ordered ReS0.5SeTe0.5 (P-1), freestanding sheet, 1-layer by r2SCAN+D3(BJ) → ionisation energy 5.3 eV